DFT results

[r2SCAN+U] Rb2UCl6 (C2/m): mean Bader basin volume (Rb) = 30.2 Å³, mean Bader basin volume (U) = 18.7 Å³, mean Bader basin volume (Cl) = 35.6 Å³
[r2SCAN+rVV10] NpRbS2 (P63/mmc, hexagonal): mean Bader basin volume (Rb) = 27.9 Å³, mean Bader basin volume (Np) = 21.4 Å³, mean Bader basin volume (S) = 32.5 Å³
[r²SCAN] InNi4Sc (F-43m, cubic): mean Bader basin volume (Sc) = 10.3 Å³, mean Bader basin volume (Ni) = 13.1 Å³, mean Bader basin volume (In) = 17.0 Å³
[r²SCAN] Ta2LaO5N (P1, triclinic): mean Bader basin volume (La) = 18.0 Å³, mean Bader basin volume (Ta) = 9.4 Å³, mean Bader basin volume (O) = 13.2 Å³, mean Bader basin volume (N) = 15.1 Å³